DFT results

According to ωB97M-V/SMD//B3LYP-D4, the aqueous cleavage of the Si-Ge bond of SiH2(OH)-Ge(GeH3)3 (a cluster model of SiGe) by F⁻ (3 further explicit waters, etchant at 1 mol/L, associative path) (remark: this method missed its lab check; ωB97M-V's barriers for Ge and SiGe are far above those from measured etch rates) has a gas-phase electronic part of the Gibbs energy barrier at 25 °C of -110.0 kJ/mol, a continuum solvation part of the Gibbs energy barrier at 25 °C of 87.8 kJ/mol, a zero-point part of the Gibbs energy barrier at 25 °C of 12.0 kJ/mol, a thermal enthalpy part of the Gibbs energy barrier at 25 °C of -2.8 kJ/mol and an entropic (-TΔS) part of the Gibbs energy barrier at 25 °C of 60.7 kJ/mol. At the ωB97M-V/SMD//B3LYP-D4 level, the aqueous cleavage of the Ge-N bond of Ge(OH)3-NH2 (a cluster model of the oxidised surface of a nitride of Ge) by F⁻ (3 further explicit waters, etchant at 1 mol/L, associative path) (remark: this method missed its lab check) shows a gas-phase electronic part of the Gibbs energy barrier at 25 °C of -108.0 kJ/mol, a continuum solvation part of the Gibbs energy barrier at 25 °C of 73.6 kJ/mol, a zero-point part of the Gibbs energy barrier at 25 °C of 9.6 kJ/mol, a thermal enthalpy part of the Gibbs energy barrier at 25 °C of -8.1 kJ/mol and an entropic (-TΔS) part of the Gibbs energy barrier at 25 °C of 71.2 kJ/mol. At the ωB97M-V/SMD//B3LYP-D4 level, the aqueous cleavage of the Si-N bond of Si(NH2)2(OH)-NHSiH3 (a cluster model of silicon nitride) by H2O2 (keeping its O-O bond) (3 extra explicit H2O, [etchant] = 1 M, associative pathway) (remark: this method missed its lab check; ωB97M-V's Si-N barriers are far below those from measured etch rates) shows a gas-phase electronic part of the Gibbs energy barrier at 25 °C of -38.7 kJ/mol, a continuum solvation part of the Gibbs energy barrier at 25 °C of 43.4 kJ/mol, a zero-point part of the Gibbs energy barrier at 25 °C of 7.7 kJ/mol, a thermal enthalpy part of the Gibbs energy barrier at 25 °C of -0.9 kJ/mol and an entropic (-TΔS) part of the Gibbs energy barrier at 25 °C of 52.0 kJ/mol. At the ωB97M-V/SMD//B3LYP-D4 level, Si–H bond cleavage in the silicon cluster model Si(SiH₃)(OH)₂-H by HF₂⁻ in aqueous solution (3 extra explicit H2O, [etchant] = 1 M, associative pathway) (remark: this method missed its lab check) shows a gas-phase electronic part of the Gibbs energy barrier at 25 °C of -76.9 kJ/mol, a continuum solvation part of the Gibbs energy barrier at 25 °C of 63.8 kJ/mol, a zero-point part of the Gibbs energy barrier at 25 °C of 9.7 kJ/mol, a thermal enthalpy part of the Gibbs energy barrier at 25 °C of -1.8 kJ/mol and an entropic (-TΔS) part of the Gibbs energy barrier at 25 °C of 54.4 kJ/mol.